{"compound": "ScHfMo2Ga2 intermetallic", "space_group": "Amm2, no. 38", "system": "-1.5% uniaxial strain along [010]", "method": "DFT-PBEsol", "longest center-to-vertex distance in the Mo coordination polyhedron [Å]": 3.097, "avg. transverse strain ε_T [%]": 0.463}
{"compound": "Cs2InCuO2", "space_group": "C2/m", "system": "on the lattice of Cs2AgCuO2", "method": "DFT-PBE", "DOS within ~0.2 eV of E_F [states/eV per atom]": 0.217}
{"compound": "zirconium titanium oxide ZrTiO4", "space_group": "Pmn2_1, no. 31", "system": "-1.6% biaxial strain in the (010) plane", "method": "DFT-PBEsol", "lattice parameter along the a axis [Å]": 3.830, "lattice parameter b [Å]": 6.313, "lattice parameter c [Å]": 9.117, "crystal density [g/cc]": 3.060, "mean nearest-neighbour distance [Å]": 1.875, "minimum first-shell coordination distance d_min of Ti [Å]": 1.774, "experiment": "unstrained ZrTiO4 (orthorhombic, Pbcn): density 5.15 g/cm³ (theoretical density from unit cell)"}
{"compound": "magnesium titanium nitride Mg4TiN4", "space_group": "P-43m, no. 215", "method": "PET-MAD-S 1.6 (machine-learned potential)", "atomic volume [A^3/atom]": 12.3}
{"compound": "iron cobalt boride FeCoB2", "space_group": "Amm2, no. 38", "system": "+2% uniaxial strain along [100]", "method": "SevenNet-0 (machine-learned potential)", "atomic volume [A^3/atom]": 7.9}
{"compound": "lithium nickel silver oxide Li3Ni3AgO8", "space_group": "R-3m, no. 166", "system": "+2% biaxial strain in the (0001) plane", "method": "DFT-PBEsol", "lattice parameter along the a axis [Å]": 5.958, "lattice parameter c [Å]": 13.96, "crystal density [g/cc]": 5.026, "mean nearest-neighbour distance [Å]": 1.963, "minimum first-shell coordination distance d_min of Ni [Å]": 1.892, "longest center-to-vertex distance in the Ni coordination polyhedron [Å]": 2.092}
{"compound": "CoCu2 intermetallic", "space_group": "I4/mmm, no. 139", "system": "+2% biaxial strain in the (110) plane", "method": "DFT-r2SCAN", "DOS within ~0.2 eV of E_F [states/eV per atom]": 0.626, "Fermi-surface average of v_F [10⁵ m/s]": 4.534, "degree of spin polarisation around E_F [%]": -56.45, "maximum local spin moment [μ_B]": 1.868}
{"compound": "MoSeTe", "space_group": "P-6m2, no. 187", "method": "rSCAN", "orientationally averaged effective hole mass (harmonic average) [m0]": 1.004}